Computed values

According to r2SCAN+rVV10, TlNa$_2$SbS$_4$ (P$\bar{4}$2$_1$c) has a heat of formation of -0.8 eV per atom.

According to r2SCAN+rVV10, ScI$_2$Cl (C2/m) has a heat of formation of -1.8 eV per atom.

According to vdW-DF-cx, NbLiTeO$_6$ (P3) has a heat of formation of -1.8 eV per atom.

At the r2SCAN level, ZnTi(BO3)2 (R-3) shows a heat of formation of -2.6 eV per atom.